hydroxylated monoclinic HfO2(-111), with 2.3 terminal OH and 2.3 bridging OH per nm², reaction O-H* + O-Ga(OH)2* → (O)2Ga(OH)* + H2O (condensation; following O-H* + GaMe3 → O-GaMe2* + CH4 and then O-GaMe2* + H2O → O-GaMe(OH)* + CH4 and then O-GaMe(OH)* + H2O → O-Ga(OH)2* + CH4; the grafted Ga is bonded to one O and one OH of the surface), 1.31 nm² cell; r2SCAN+rVV10; transition-state interatomic distance of the H–O bond made in the reaction: 1.16 Å; transition-state interatomic distance of the O–H bond broken in the reaction: 1.35 Å; transition-state interatomic distance of the Ga–O bond broken in the reaction: 1.95 Å; ν_i(TS), lower bound: 943 cm⁻¹
hydroxylated monoclinic ZrO2(001), with 7.5 bridging OH per nm², reaction O-Ti(OiPr)3* + H2O → O-Ti(OH)(OiPr)2* + iPrOH (co-reactant's ligand exchange; following O-H* + Ti(OiPr)4 → O-Ti(OiPr)3* + iPrOH; the grafted Ti is bonded to two O and one OH of the surface), 1.07 nm² cell; r2SCAN+rVV10; TS bond length of the new H-O bond: 0.99 Å; TS bond length of the new Ti-O bond: 2.45 Å; saddle-point distance R(O···H) of the bond broken in the reaction: 1.68 Å; saddle-point distance R(Ti···O) of the bond broken in the reaction: 2.28 Å
hydroxylated rutile SnO2(110) with 4.7 terminal OH and 4.7 bridging OH per nm², reaction OH* + phenol → OPh* + H2O (surface group's replacement), 1.29 nm² simulation cell; r2SCAN+rVV10 (remark: sensitive to the slab's thickness); transition-state interatomic distance of the H–O bond made in the reaction: 1.08 Å; transition-state interatomic distance of the Sn–O bond made in the reaction: 2.58 Å; transition-state interatomic distance of the O–H bond broken in the reaction: 1.31 Å; transition-state interatomic distance of the Sn–O bond broken in the reaction: 2.58 Å; ν_i(TS), lower bound: 168 cm⁻¹